monoclinic HfO2 (P21/c), Pb on Hf's site, charge -1, spin 1/2, about C1 symmetry, nucleus: Pb with 7 O at 2.16 to 2.46 Å, part of the defect and with the most spin by DD-PBE0 on HSE06 geometries (remark: this charge is never the stable one) -> Voronoi spin population of the atom 0.340 electrons